First-principles data

r²SCAN+rVV10 predicts that NaGaCl4 (P212121, #19) has a theoretical electronic band gap of 5.0 eV.
HSE06 gives MgSnF4 (P-1, #2) a theoretical electronic band gap of 4.6 eV.
HSE06 predicts that Ca2Hg3Zn2F10 (P-1, #2) has a theoretical electronic band gap of 3.0 eV.
HSE06 gives Cs3AgAuI5 (Pnma, #62) a theoretical electronic band gap of 3.4 eV.
r²SCAN gives CsCd4As3 (P4/mmm, #123) a theoretical electronic band gap of 0.7 eV.
HSE06 gives NaBiSe2 (C2/c) a theoretical electronic band gap of 1.1 eV.
r²SCAN predicts that KLa4Ti3NbO15 (P-3, #147) has a theoretical electronic band gap of 3.1 eV.
DD-r²SCANH with spin-orbit coupling gives KLaTe2 (R-3m, #166) a theoretical electronic band gap of 2.5 eV.
HSE06 predicts that zavaritskite (BiOF) has a theoretical electronic band gap of 4.5 eV. Measurements on it find a band gap of 3.6 eV (direct).
HSE06 gives KSbCl4 (P2/c, #13) a theoretical electronic band gap of 4.3 eV.
HSE06 predicts that MgGa2Bi2Se (P63/mmc) has a theoretical electronic band gap of 0.0 eV.
HSE06 gives CsAlBr4 (Pnma) a theoretical electronic band gap of 5.6 eV.
HSE06 predicts that AgZn2InTe4 (I-42m, #121) has a theoretical electronic band gap of 1.5 eV.
GW (G0W0@r²SCAN) predicts that CaLa3ON3 (R3m, #160) has a theoretical electronic band gap of 2.1 eV.
HSE06 gives SrPb(CN2)2 (Pmc21, #26) a theoretical electronic band gap of 3.1 eV.
HSE06 gives CsInGeTe4 (P2, #3) a theoretical electronic band gap of 0.8 eV.
HSE06 predicts that BaMg3SiN4 (I41/a, #88) has a theoretical electronic band gap of 3.6 eV. Measurements on BaMg3SiN4 (P-1) find a band gap of 4.0 eV (approximate).
HSE06 gives Cs3Na2TaO5 (Cc, #9) a theoretical electronic band gap of 3.8 eV.
HSE06 predicts that KAgCa2Cl6 (R3, #146) has a theoretical electronic band gap of 5.2 eV.
HSE06 gives Y6PtI10 (P-1, #2) a theoretical electronic band gap of 1.1 eV.
r²SCAN gives Ti3VSn2N2 (P3m1, #156) a theoretical electronic band gap of 0.0 eV.
r²SCAN+U predicts that SrNiO2 (Cmcm) has a theoretical electronic band gap of 1.1 eV.
r²SCAN gives Mg2Pd2Sn (R-3m) a theoretical electronic band gap of 0.0 eV.
DD-r²SCANH with spin-orbit coupling gives ordered Cs0.5Li0.5Cl (P4/nmm, #129) a theoretical electronic band gap of 8.5 eV.